r2SCAN gives ErCd₂ in P6/mmm a bulk elastic modulus of 65 GPa. r²SCAN+rVV10 predicts that TlYCl6 in P21/c has a bulk elastic modulus of 28 GPa. r2SCAN predicts that silver iron sulfide (AgFeS₂) in Pna2₁ has a bulk elastic modulus of 66 GPa. r2SCAN gives germanium arsenide (GeAs) in R3m a bulk elastic modulus of 37 GPa. r2SCAN predicts that Sr2Ho3Ir4Ge4Si6 in P4/mbm has a bulk elastic modulus of 119 GPa. r²SCAN+rVV10 gives Ba2HfSnO6 in Fm-3m a bulk elastic modulus of 171 GPa. r2SCAN gives Tl₃Nb₄O₁₂ in R3̄m a bulk elastic modulus of 118 GPa. r2SCAN gives TaWC₂ in R3̄m a bulk elastic modulus of 362 GPa. r2SCAN predicts that Sc₅Hf₄N₆ in R3̄m has a bulk elastic modulus of 178 GPa. r2SCAN predicts that HfPd in Cmcm has a bulk elastic modulus of 159 GPa. PBEsol predicts that RhBi in Cmcm has a bulk elastic modulus of 131 GPa. r2SCAN gives Cu₃AsSe₂S₂ in C2 a bulk elastic modulus of 74 GPa. r²SCAN+U gives LiAlV₄O₈ in I4̄ a bulk elastic modulus of 167 GPa. r2SCAN gives RuIr in P6̄m2 a bulk elastic modulus of 361 GPa. r2SCAN predicts that Mg2VO3 in I4/mmm has a bulk elastic modulus of 176 GPa. r2SCAN predicts that Co₃Pt in Pm3̄m has a bulk elastic modulus of 208 GPa.